Ti2Zn5Sn (Pbam)
functional: r2SCAN
R at λ = 450 nm: 41 %
R at λ = 550 nm: 49 %
R at λ = 633 nm: 51 %
R at λ = 650 nm: 50 %

BaIn2GaGe (Imm2)
functional: r2SCAN
number of 4s electrons per gallium atom in filled states: 1.4
EF-referenced center of mass of the occupied Ga 4s partial DOS: -5.72 eV
number of 4p electrons per gallium atom in filled states: 2.1
EF-referenced center of mass of the occupied Ga 4p partial DOS: -3.20 eV
number of 4s electrons per germanium atom in filled states: 1.4
EF-referenced center of mass of the occupied Ge 4s partial DOS: -8.73 eV

PtIn10S10 (Pbam)
functional: r²SCAN+rVV10
m*_DOS (electrons): 0.20 m₀
conduction band effective density of states Nc at room temperature: 2.3e+18 per cm³
energy offset of the second conduction band from the first: 0.69 eV
hole effective mass: 1.1 m₀
m*_DOS,h: 1.1 m₀
hole effective density of states (Nv) at room temperature: 2.7e+19 per cm³

BiUTe (P4/nmm)
functional: r²SCAN+rVV10
number of 6s electrons per bismuth atom in filled states: 1.7
EF-referenced center of mass of the occupied Bi 6s partial DOS: -10.96 eV
number of 6p electrons per bismuth atom in filled states: 3.2
EF-referenced center of mass of the occupied Bi 6p partial DOS: -2.76 eV
number of 6d electrons per uranium atom in filled states: 2.3
number of 5f electrons per uranium atom in filled states: 3.1

BaCaCo2Fe2O7 (P1)
functional: r²SCAN+U
B/G: 2.85
compressional wave velocity: 5.60 km s⁻¹
transverse sound velocity: 2.74 km s⁻¹
average sound velocity: 3.07 km s⁻¹
Debye characteristic temperature: 380 K
lower limit of lattice thermal conductivity: 1.1 W/m·K

Y4Mg (I4/mmm)
functional: r2SCAN
Drude plasma energy ħΩ_p: 2.70 eV
vF,rms: 3.22 ×10⁵ m/s
product of electrical resistivity ρ and carrier mean free path λ: 22.6 ×10⁻¹⁶ Ω m²
minimum plasma frequency: 1.34 eV
largest principal plasma frequency: 3.17 eV
resistivity × MFP along the best axis: 16.7 ×10⁻¹⁶ Ω m²

C3H6N4O3 (C2/c)
functional: r²SCAN+rVV10 shifted to the HSE06 gap
long-wavelength refractive index: 1.69
electronic part of the relative permittivity (εel): 2.86
RI at 589 nm: 1.71
long-wavelength Δn: 0.322
birefringence at a wavelength of 589 nm: 0.342
Abbe number: 43

Pd2Pt4Ag (C2/m)
functional: r2SCAN
R at λ = 450 nm: 68 %
R at λ = 550 nm: 73 %
R at λ = 633 nm: 76 %
R at λ = 650 nm: 76 %

ZrZnGa (Pnma)
functional: r2SCAN
interband ε2 at 3 eV: 16
interband ε2 at 5 eV: 13

ZrTi3Au4 (P4mm)
functional: r2SCAN
Fermi-level density of states: 0.51 per eV per atom

LaPt2Si2 (P4/nmm)
functional: r2SCAN
average Bader charge of La: 1.63 e
average Bader charge of Pt: -1.56 e
average Bader charge of Si: 0.74 e

Ca2Te2O7 (Cm)
functional: r2SCAN
valence-band separation Ev1 − Ev2: 0.34 eV

TiTaB4 (Immm)
functional: r2SCAN
width of the hyperbolic frequency range: 0.00 eV
mean imaginary part of the interband dielectric function from 800 to 2500 nm: 24

Zr4C2P (Cmcm)
functional: r2SCAN
modulus of rigidity: 109 GPa
tensile modulus: 271 GPa
Poisson coefficient: 0.24
mass density: 6.29 g cm⁻³
bulk modulus of elasticity: 176 GPa
A^U: 0.26

CuV6O15 (P1)
functional: r²SCAN+U
elastic stiffness C24: 19.6 GPa
elastic stiffness C25: -4.7 GPa
elastic stiffness C26: 6.4 GPa
elastic stiffness C34: -3.7 GPa
elastic stiffness C35: -2.0 GPa
elastic stiffness C36: 3.4 GPa

Nb14VPt (P4/mmm)
functional: r2SCAN
DOS at EF with SOC: 0.89 per eV per atom
spin-orbit-corrected cohesive energy E_coh: 6.29 eV per atom